Simulation summary

PBEsol, on the structure from r2SCAN+U, of the electrons alone, at long wavelengths gives monoclinic ScFeF5 (C2/c, #15) a refractive index calculated with the PBEsol functional of 1.664 and a birefringence Δn calculated with PBEsol of 0.033.